Simulation summary

Formula & Symmetry & Theory & Remark & Result \\
\hline
Hf2Ta2Al3 & P6/mmm & PET-OMat-S (machine-learned potential) & - & formation energy per atom -0.21 eV/atom \\
SrCu₂Te₂ & I4/mmm, tetragonal & r2SCAN & - & average electron effective mass 0.24 m_0 \\
TiNiSi₂ & P4/nmm, tetragonal & LDA (VWN) & - & electronic DOS in a window of about ±0.2 eV centered on the Fermi energy 0.721 states/eV per atom \\
Rb₂NaInF₆ & I4/m, tetragonal & PET-MAD-S 1.6 (machine-learned potential) & doubtful & V/N 16.2 Å3/atom \\